Calculated properties

ordered GaSb$_{0.875}$P$_{0.125}$ (space group P3m1) | BEEF-vdW | energy of mixing from GaP and GaSb in the P63mc structure 24.54 meV/atom